Simulation summary

Task: estimate the r2SCAN+rVV10 result for triclinic C19H13BrO in P-1.
Answer: shortest C–H distance 1.08 Å, shortest C–O distance 1.23 Å, shortest C–C distance 1.34 Å and shortest C–Br distance 1.90 Å

Task: estimate the r2SCAN+rVV10 result for tetragonal K2OsCl4F2 in I4/mmm.
Answer: average electron effective mass 31.00 m_e